DFT results

LDA + Landauer transport predicts that Co guest atoms at the symmetric (112̄1)[11̄00] tilt boundary of hcp Ru (occupying Ru lattice sites, 2.39 solutes per nm²) (remark: the same calculation in r2SCAN missed its lab check on pure metals' clean boundaries; what a magnetic solute adds depends strongly on the functional; the functionals differ on the solute's moment; may not be converged; its magnetic state is unsure) has a specific resistance of one spin channel alone (spin up) of 0.857 fΩ m² and a specific resistance of one spin channel alone (spin down) of 0.847 fΩ m². optB88-vdW//rev-vdW-DF2 predicts that the reaction Ni(CO)4* → Ni(CO)3* + CO* on Al/Ni-terminated NiAl(110) precovered with 5.3 CH3 per nm² (0.94 nm² cell) (remark: the same calculation in rev-vdW-DF2 missed its lab check on clean surfaces' barriers; counts from the reactant's rearranged layer; the top may be too high, as its layer is in a higher form than the reactant's; it binds differently on the clean surface) has an energy of the transition state less that on the clean surface, both relative to the gas of -0.02 eV.